With PBEsol on HSE06 geometries, we obtain for an As dangling bond (backed by one Al, one Ga and one In) (charge -1; 0.8 Å into the In0.5Ga0.5As from the interface; nearest its centre are As at 0.0 Å, Ga at 2.5 Å and Al at 2.5 Å) in a stack of Al2O3 on arsenic-terminated (001) In0.5Ga0.5As (remark: atoms' shifts narrowly missed their lab check; one small model of the interface; the alloy is an ordered stand-in) an initial-state As 3d XPS shift produced by the defect at a single atomic site 0.0 Å from its center of -0.87 eV, an initial-state Ga 2p XPS shift produced by the defect at a single atomic site 2.5 Å from its center of -0.30 eV, an initial-state Al 2p XPS shift produced by the defect at a single atomic site 2.5 Å from its center of -0.44 eV, an initial-state In 3d XPS shift produced by the defect at a single atomic site 2.7 Å from its center of -0.35 eV, an initial-state O 1s XPS shift produced by the defect at a single atomic site 3.1 Å from its center of -0.28 eV and an initial-state Al 2p XPS shift produced by the defect at a single atomic site 3.2 Å from its center of -0.14 eV.